Crystal; System; Theory; Remark; Result
hydrolytic cleavage of the indium–phosphorus bond of the InP model compound In(OH)2(H2O)-PH2 by H3O⁺ in aqueous acid; hydrolysis reaction, 3 additional explicit waters, etchant concentration 1 mol/L; r2SCAN-D4/SMD//B3LYP-D4; "this method missed its lab check; the change with temperature is unreliable; the metal has fewer neighbors than in many solids, so may react far more easily than its film; the metal may hold too few waters; ωB97M-V's barriers on metals are below measured ones"; "log10 of the per-bond transition state theory rate in s⁻¹ at 80 °C in 1 M etchant 0.2; log10 of the per-bond transition state theory rate in s⁻¹ at 160 °C in 1 M etchant 2.5"
aqueous cleavage of the B-O bond of B(OH)2-OSi(OH)3 (a cluster model of borosilicate glass) by OH⁻ with N(CH3)4⁺; 1 M pre-complexed etchant, +3 explicit H2O, associative route; PBE0-D3(BJ)/SMD//B3LYP-D4; "this method missed its lab check; the change with temperature is unreliable"; log10(k_Eyring/s⁻¹) per bond at 80 °C with 1 mol/L pre-associated etchant 6.8